BaO<sub>8</sub>P<sub>2</sub>Zr [P-3m1, no. 164] by DFT (PBEsol) (remark: without LO-TO splitting) => highest phonon wavenumber at q = 0 (without LO–TO splitting) 1182 1/cm
BaMg<sub>2</sub>PtSi [I4mm, no. 107] by DFT (r2SCAN) => cell parameter a 4.573 Å, length of lattice vector c 11.20 Å, mass density 5.798 g cm⁻³, average nearest-neighbour interatomic distance 2.775 Å
ordered Ti<sub>0.25</sub>Zr<sub>0.75</sub>S<sub>0.25</sub>Se<sub>1.75</sub> [P3m1, no. 156], -0.5% biaxial strain in the (0001) plane by HSE06+D3 => theoretical band gap 0.64 eV
CuRh<sub>2</sub>Sc [P4/mmm, no. 123] by DFT (PBEsol) => K<sub>0</sub> 182 GPa
CoPt<sub>5</sub> [P4/mmm, no. 123] by hybrid DFT (HSE06) => heat of formation -0.23 eV atom⁻¹
LaRhGa [C2/m] by DFT (r2SCAN) => electronic density of states near the Fermi level (within about 0.2 eV) 0.575 states/eV per atom, ħω_p (directional average) 3.983 eV, direction-averaged resistivity scaling figure of merit (ρ<sub>0λ</sub>) 15.63 10⁻¹⁶ Ω m²
Hf<sub>2</sub>MoP<sub>5</sub>Ta<sub>2</sub> [P-6m2, no. 187], on the lattice of Ta2Nb2MoP5 by LDA+SOC => electronic density of states near the Fermi level (within about 0.2 eV) 0.568 states/eV per atom
VMo6 [R-3m] by DFT (PBEsol) => frequency of the lowest Γ-point optical mode (negative values denote imaginary frequencies) 176.2 1/cm, basal-plane ρ<sub>e</sub>-ph at 300 K 5.545 micro-ohm cm, phonon contribution to the c-axis resistivity at 300 K 5.660 micro-ohm cm, electron-phonon coupling constant λ 0.315, electronic mean free path ℓ at 300 K 14.16 nm
Cd<sub>2</sub>In<sub>2</sub>S<sub>8</sub>Zn<sub>3</sub> [F222, no. 22], -2.4% biaxial strain in the (001) plane by PET-OMat-S+D3(BJ) (machine-learned potential) => frequency of the lowest Γ-point optical mode (negative values denote imaginary frequencies) 37.86 1/cm
InSnF5 [Immm], +1.5% biaxial strain in the (001) plane by DFT (PBEsol) => energy difference ΔE with respect to the unstrained lattice 2.640 meV atom⁻¹, average in-plane normal stress (+ tensile, − compressive) 1.321 GPa
In<sub>2</sub>O<sub>6</sub>Sc<sub>3</sub>Y [C2/m, no. 12] by HISS => electronic density of states near the Fermi level (within about 0.4 eV) 0.243 states/eV per atom, energy of mixing ΔE<sub>mix</sub> (reference states: YScO<sub>2</sub> and InScO<sub>2</sub>, both in space group R-3m) 18.09 meV atom⁻¹
K4CdAs2 [R-3m], at 2 GPa by DFT (r2SCAN) => average electron effective mass 0.27 m_e
CdGa<sub>2</sub> [I4<sub>1</sub>/amd, no. 141] by hybrid DFT (HSE06) => theoretical band gap 0.00 eV
Mo<sub>3</sub>V<sub>2</sub> [R-3m, no. 166] by DFT (r2SCAN) => basal-plane ρ<sub>e</sub>-ph at 300 K 7.045 micro-ohm cm, phonon contribution to the c-axis resistivity at 300 K 8.209 micro-ohm cm, electron-phonon coupling constant λ 0.267, electronic mean free path ℓ at 300 K 12.24 nm
AlCs<sub>2</sub>H<sub>6</sub>Li [P-3m1, no. 164] by DFT (r2SCAN) => static k value 7.4
ordered GaP<sub>0.25</sub>As<sub>0.5</sub>Sb<sub>0.25</sub> [P-4m2, no. 115] by DFT (LDA) => heat of formation -0.27 eV atom⁻¹